Task: estimate the r2SCAN+rVV10 result for one H2 molecule on free-standing monolayer 1H-MoS2 with a hole of one ring (three Mo and three S columns) (chemisorbed) (remark: one such state, which may not be the lowest).
Answer: maximum atomic displacement in the sheet 0.09 Å, total spin magnetic moment 0.00 Bohr magnetons, largest opposing on-site moment, absolute value inside the PAW augmentation sphere 0.57 Bohr magnetons and m_max in the PAW sphere 0.57 Bohr magnetons